Calculated properties

At the r²SCAN level, Hg₂Re₃O₁₂ [P3̄, No. 147] shows a ρ of 5.00 g/cm3 and a cohesive energy of the solid of 4.82 eV/atom.
According to G0W0 from r2SCAN (with r2SCAN's spin-orbit coupling added), silver niobate [R3c, No. 161] has a calculated direct QP gap (G₀W₀+SOC) of 3.57 eV and a calculated direct QP gap minus fundamental QP gap (G_0W_0, SOC included) of 0.03 eV.
According to r2SCAN+rVV10, Zr₂Nb₄In [I4/mmm, No. 139] has a formation energy of -0.11 eV/atom.
According to PBEsol, with HSE06's band energies, Ag₂GaAlO₄ [P3̄m1, No. 164] has a p-type weighted mobility of 380 cm² V⁻¹ s⁻¹ and an in-plane hole mobility (ab plane of a tetragonal, trigonal or hexagonal crystal) of 11 cm² V⁻¹ s⁻¹.
According to r²SCAN, CaNiH₃ [Pm3̄m, No. 221] has a minimum principal-axis plasma energy ħω_p,min of 5.34 eV, a median-to-maximum ratio of the plasma frequencies along the three principal axes of 1, a flat-surface solar absorptance of 38 %, a visible light transmission (VLT) at 200 nm film thickness of 5 %, a −ε_1/ε_2 at 555 nm of 0.00 and a power reflection coefficient at 555 nm of 13 %.
According to r2SCAN, from the Fermi surface, CaNb4O8 [Cm] has a mean intraband plasma frequency of 1.65 eV.
According to r²SCAN, CaHfV₂O₈ [I4̄, No. 82] has an average volume per atom of 11.1 Å³ per atom.
According to r²SCAN, YInO₂F₂(111̄) surface [P2₁, No. 4] has a surface energy per unit area of 0.80 J/m².
According to HSE, Ba₃Sr₂In₂Se₆ [R3̄m, No. 166] has a calculated band gap of 1.31 eV.
According to r2SCAN+rVV10, Zn2BiSb3 [P41] (temperature: 300) has a c-axis lattice thermal conductivity at room temperature from the Boltzmann transport equation with r2SCAN of 3.56 W/mK.
According to r²SCAN, PrNiPbH2 [P63/mmc] has a compression modulus of 86 GPa.
At the r2SCAN+rVV10 level, Ga2SnTe4 [I422] shows a calculated Kane energy parameter of the lowest vertical band-to-band transition of 2.08 eV.
According to r²SCAN, Ba3LaAlSiO8 [Pc] has a net magnetization of 0.00 μB/atom.
At the r²SCAN level, K₃TaNb₂(BO₃)₆ [P1̄, No. 2] shows a shear modulus μ of 36 GPa and an elastic modulus of 90 GPa.
According to a model fitted to full electron-phonon transport (PBEsol, on bands fitted to HSE06's), SiBCP [P3m1, No. 156] (carriers: electrons) has an optimal orientation-averaged n-type S²σ from a model fitted to full e-ph matrix elements of 59 μW/(cm K²).
At the r²SCAN level, PbNd₃Sn₃TaO₁₄ [C2/c, No. 15] shows a max. principal κ_L (300 K, BTE, r2SCAN) of 1.78 W/mK.